## Sc6Al2N (space group Fm-3m)
r²SCAN results
Im ε_inter at ħω = 3 eV: 9.1
Im ε_inter at ħω = 5 eV: 8.0

## calcite-type ZnCO3
r²SCAN results
B/G ratio: 2.34
longitudinal sound velocity: 6.91 km s⁻¹
shear sound velocity: 3.61 km s⁻¹
vm: 4.03 km s⁻¹
Debye temperature: 570 K
minimum lattice thermal conductivity κ_min: 1.8 W m-1 K-1

## KHfS3 (space group C2/c)
r2SCAN+rVV10 results
E_form: -1.6 eV/atom

## palmierite-type Ba3(PO4)2
r²SCAN results
bulk modulus B: 80 GPa

## Ga-1212 (Sr2PrCu2GaO7)
r²SCAN results
elastic shear modulus: 61.6 GPa
Young's modulus E: 159 GPa
Poisson ratio: 0.29
calculated density: 5.96 g/cm3
bulk modulus: 125 GPa
Ranganathan–Ostoja-Starzewski anisotropy index: 0.10

## TaNb2V (space group P4/mmm)
r²SCAN results
worst-axis ρ0λ: 11.3 ×10⁻¹⁶ Ω m²

## BaCdSbI (space group R-3m)
r2SCAN+rVV10 results
E_form: -1.2 eV/atom

## Y8InS4 (space group I4/m)
r2SCAN+rVV10 results
S NQCC (absolute value): 1.31 MHz
highest S NQR frequency: 0.654 MHz